Computed values

r2SCAN+rVV10 predicts that InGeTe3(0001) surface [R-3] (outermost layer 3 Te, subsurface Ge) has a work of cleavage of 18.1 meV/Å^2 and a directionally averaged tensile surface stress of 0.0 N/m.
DD-RSH-CAM predicts that an antimony vacancy in wurtzite aluminium antimonide [P6_3mc] (remark: further charges may be stable) has a (-/3-) defect level above the top of the valence band of 1.14 eV and a (-/3-) defect level below the bottom of the conduction band of 0.56 eV.